Crystal; Space group; Case; Theory; Remark; Result
amorphous indium gallium zinc oxide with an atomic ratio of In:Ga:Zn = 4:1:1; -; "hydroxyl's O at interstitial H (charge -1; with two electrons trapped on metals)"; LAK on r2SCAN geometries; "such values missed their lab check; a learned potential made the glass; some sites may ionize in a larger cell; some sites aren't minima in HSE06; some sites include a lasting rearrangement of the glass; most sites are probably less stable than at charge +1"; "size of the quadrupole coupling C_Q of ¹⁷O (mean over the 4 sites where it's bonded to 3 In) 5.89 MHz; 3-site mean of the magnitude of C_Q = eQV_zz/h for O-17 bound to 1 In and 1 Ga 6.59 MHz"
N on S's site in free-standing monolayer PdS2 (pentagonal); -; -; rev-vdW-DF2; such values missed their lab check; "(1+/0) thermodynamic transition level above the valence band edge -0.09 eV; (1+/0) thermodynamic transition level below the conduction band edge 1.39 eV; Fermi-level position of the +1/0 charge-state transition, with the vacuum level as zero -5.87 eV; (0/1-) thermodynamic transition level above the valence band edge 1.41 eV; (0/1-) thermodynamic transition level below the conduction band edge -0.11 eV; Fermi-level position of the 0/-1 charge-state transition, with the vacuum level as zero -4.37 eV"
ZnInGaO4; R3m; Al on Zn's site, ordered model, charge +1, no free-carrier scattering, 1e20 defects/cm³; r2SCAN + T-matrix and Boltzmann transport; "this method missed its lab check on dopants that give free carriers; the defect's scattering is probably a little low; the real, disordered material conducts heat much less well"; "mean phonon-defect scattering rate τ⁻¹ at 0.5 THz from the force-constant perturbation V_K alone 0.0082 ns⁻¹; mean phonon-defect scattering rate τ⁻¹ at 1 THz from the force-constant perturbation V_K alone 0.12 ns⁻¹; mean phonon-defect scattering rate τ⁻¹ at 1.5 THz from the force-constant perturbation V_K alone 0.72 ns⁻¹; mean phonon-defect scattering rate τ⁻¹ at 2 THz from the force-constant perturbation V_K alone 2.7 ns⁻¹; mean phonon-defect scattering rate τ⁻¹ at 3 THz from the force-constant perturbation V_K alone 17 ns⁻¹; mean phonon-defect scattering rate τ⁻¹ at 4 THz from the force-constant perturbation V_K alone 27 ns⁻¹"
gas-phase ion-pair formation e⁻ + TiF4(thf) → TiF4⁻ + THF⁺ + e⁻; -; thf: tetrahydrofuran; B2GP-PLYP-D3(BJ)//ωB97X-D3(BJ); not checked against measurements; thermochemical threshold at 0 K 8.48 eV
aqueous cleavage of the Si-Si bond of Si(OH)-Si at a corner of a ten-atom cage cut from silicon and capped with H, as on a (111) face (a cluster model of silicon) by HF; -; 3 further explicit waters, etchant at 1 mol/L, associative path; LC-ωPBE-D3(BJ)/SMD//B3LYP-D4; "this method missed its lab check; in ωB97M-V/SMD it lies below a neighboring minimum, so is no barrier from that side"; G(TS1) − ΣG(isolated reactants) at 25 °C (Si–F bond formation and 2 H transfers) 66.0 kJ/mol
amorphous indium gallium zinc oxide with an atomic ratio of In:Ga:Zn = 5:1:6; -; O atom (bonded to 4 In at 2.13 to 2.55 Å), defect-free, quenched sample 3; LAK on r2SCAN geometries; "such values missed their lab check; a learned potential made the glass"; ¹⁷O quadrupolar coupling constant C_Q 2.56 MHz
indium zinc oxide (amorphous, 1 In per 3 Zn); -; "O atom (bonded to 2 In and 2 Zn; 2.66 Å from the defect) at interstitial H (charge +1; as a hydroxyl; nearest metals Zn at 2.3 Å, In at 2.5 Å, Zn at 2.7 Å, Zn at 2.7 Å and Zn at 2.8 Å)"; HSE06 on r2SCAN geometries; "such values missed their lab check; a learned potential made the glass; includes a lasting rearrangement of the glass"; ¹⁷O quadrupolar coupling constant C_Q 1.89 MHz
interstitial hydrogen at the commensurate interface between tetragonal-phase MoSi2(110) and silicon-terminated 3C-SiC(111); -; one solute atom per 0.71 nm², matched at 4:9 surface cells, rotated by 0.1°, SiC strained by -2% and -2.3%; DFT (r2SCAN); "this method missed its lab check; an idealized interface, with no sites tried inside the SiC"; "Rice-Wang change in work of separation per solute atom, solute on the MoSi2 fracture surface (negative if embrittling) -0.21 eV; W_sep(segregated) − W_sep(clean) per unit area, solute on the MoSi2 fracture surface -0.05 J/m^2"